Simulation summary

single Hf atom on free-standing ML 1H-MoSe2 with a pair of nearest-neighbour vacant Se columns by HSE06+rVV10 on r²SCAN+rVV10 geometries (remark: the same calculation in r2SCAN+rVV10 missed its lab check) => energy relative to the free atom (at the transition state for passing through) -5.82 eV, energy relative to an adatom on the pristine sheet (at the transition state for passing through) -3.61 eV
one F atom on free-standing graphene with a four-atom hole (one C and its three neighbours) whose 6 rim atoms each carry one H by r²SCAN+rVV10 (remark: r2SCAN+rVV10 missed the one such barrier measured) => energy relative to the free atom (at the transition state for passing through) -2.26 eV, energy relative to ½ F2 (at the transition state for passing through) -1.42 eV, energy relative to an adatom on the pristine sheet (at the transition state for passing through) -0.74 eV
one Ca atom on free-standing monolayer 1T-TiS2 with two S vacancies, one in each face and as close as they can be by r²SCAN+rVV10 (remark: this method missed its lab check; includes a lasting relaxation of the sheet; the empty opening is metastable; the highest hop lies on one face, not in the crossing) => energy relative to the free atom (at the transition state for passing through) -3.13 eV, energy relative to bulk Ca (at the transition state for passing through) -0.90 eV, energy relative to an adatom on the pristine sheet (at the transition state for passing through) 1.88 eV
one Zr atom on freestanding single-layer graphene hosting a DV(555-777) defect by rev-vdW-DF2 on r²SCAN+rVV10 geometries (remark: the same calculation in r2SCAN+rVV10 missed its lab check) => energy relative to the free atom (at the transition state for passing through) -0.33 eV, energy relative to an adatom on the pristine sheet (at the transition state for passing through) 1.83 eV
one Si atom on free-standing single-layer 1H-WSe2 with an opposite-face Se divacancy of minimal separation by HSE06-D3(BJ) on r²SCAN+rVV10 geometries (remark: r2SCAN+rVV10 missed the one such barrier measured; bonds of the sheet break open; partly strain, at r2SCAN+rVV10's lattice constant) => energy relative to the free atom (at the transition state for passing through) -3.06 eV, energy relative to an adatom on the pristine sheet (at the transition state for passing through) -1.68 eV
one Zr atom on a free-standing 1H-MoTe2 sheet with an O impurity on one Te site of the upper surface by rev-vdW-DF2 on r²SCAN+rVV10 geometries (remark: the same calculation in r2SCAN+rVV10 missed its lab check) => energy relative to the free atom (at the transition state for passing through) -2.33 eV, energy relative to an adatom on the pristine sheet (at the transition state for passing through) 0.07 eV